InNbS₄ (space group P-6m2, hexagonal), +2.4% biaxial strain in the (0001) plane, other dimensions held by PBE+D3(BJ) -> mean nearest-neighbour (NN) spacing 2.564 Å, shortest bond length from Nb to its first coordination sphere 2.513 Å, d_max from Nb to its first coordination shell 2.513 Å
MoReSe₄, ultrathin sheet, -0.5% biaxial strain in its plane by DFT-LDA -> mean nearest-neighbour (NN) spacing 2.483 Å, vertical distance between the top and bottom atoms 3.583 Å, shortest bond length from Se to its first coordination sphere 2.465 Å, d_max from Se to its first coordination shell 2.552 Å
Pd₂Si (space group P6₃/mmc, hexagonal), on the lattice of Ni2Si by DFT (r2SCAN) -> mean nearest-neighbour (NN) spacing 2.311 Å, mean radius of the first coordination shell around the palladium site 2.500 Å
ordered CuGa₀.₅Al₀.₅S₂ (space group I-4, tetragonal), +2.25% biaxial strain in the (001) plane, other dimensions held by DFT (PBE) -> mean nearest-neighbour (NN) spacing 2.334 Å, shortest bond length from S to its first coordination sphere 2.314 Å
ordered Ga₀.₅Al₁.₅BP₃ (space group Cm, monoclinic), -4.5% biaxial strain in the (100) plane, other dimensions held by DFT (PBE) -> mean nearest-neighbour (NN) spacing 2.096 Å, shortest bond length from P to its first coordination sphere 1.939 Å, d_max from P to its first coordination shell 2.345 Å
Sb2Te3, sheet, +4% uniaxial strain in its plane, at right angles to a shortest lattice vector, other dimensions held by DFT-LDA -> mean nearest-neighbour (NN) spacing 2.892 Å, vertical distance between the top and bottom atoms 6.221 Å, shortest bond length from Sb to its first coordination sphere 2.824 Å, d_max from Sb to its first coordination shell 3.313 Å
MnFePtNi₉ (space group P4mm, tetragonal), +2% biaxial strain in the (110) plane, other dimensions held by DFT (PBE) -> mean nearest-neighbour (NN) spacing 2.534 Å, shortest bond length from Fe to its first coordination sphere 2.529 Å, d_max from Fe to its first coordination shell 2.591 Å
HgZnAsBr (space group R3m, rhombohedral), on the lattice of CdZnAsBr by DFT (PBEsol) -> mean nearest-neighbour (NN) spacing 2.495 Å, mean distance d_avg of the 3 nearest atoms from the Hg site 2.537 Å